Within a mean-field microkinetic model on RPBE//rev-vdW-DF2 (worse than guessing on published processes), thermal ALD of NbSi2 on Si-terminated NbSi2(10-12) from NbCl5, then SiH4, then H2 (doses: 10 Pa for 2 s then 100 Pa for 10 s then 100 Pa for 10 s, with 5 s purges) (remark: this model missed its lab check; some by-products' volatility is assumed; saturation is unsure, as dense layers rebuild the surface; self-limited growth; the amount may depend on the film's assumed reach) is found to have a net Nb growth per cycle (400 °C) of 7.2 atoms/nm² and a net Si growth per cycle (400 °C) of 14 atoms/nm².